First-principles data

Q: What does vdW-DF-cx give for Ni12GaTe20Cl3 (P-3m1)?
A: The theoretical density is 6.73 g/cm3, the energy relative to competing phases is 27 meV/atom and the density of states at the Fermi level is 0.51 per eV per atom.

Task: estimate the DFT (r2SCAN) result for LiFe3Ir4 (P4/mmm).
Answer: theoretical density 15.09 g/cm3, energy relative to competing phases 69 meV/atom, cohesive energy 5.65 eV atom⁻¹ and density of states at the Fermi level 0.34 per eV per atom

Task: estimate the DFT (r2SCAN) result for strontium subnitride (R-3m).
Answer: theoretical density 3.52 g/cm3, cohesive energy 3.48 eV atom⁻¹ and density of states at the Fermi level 0.289 per eV per atom
As measured, it has a density of 3.547 g/cm³ (X-ray).

Q: What does r2SCAN+rVV10 give for Sr3As4Te4 (Pmn21)?
A: The theoretical density is 5.03 g/cm3 and the cohesive energy is 3.62 eV atom⁻¹.